formula, space group, case, functional, remark, ¹⁷⁷Hf Fermi contact hyperfine interaction [MHz], ¹⁷⁷Hf dipolar HFC A_dip (A∥ = A_iso + 2A_dip) [MHz]
orthorhombic hafnia, Pca21, "Zr dopant on a Hf site adjacent to an Y dopant on a Hf site (Zr_Hf–Y_Hf), charge 0, spin 1/2, about C1 symmetry, nucleus: Hf with 7 O at 2.03 to 2.25 Å, 2.25 Å from the atom with the most spin", DD-PBE0 on HSE06 geometries, the electron may be partly the host's own; the isotropic part lacks core polarization, -8.84, 0.32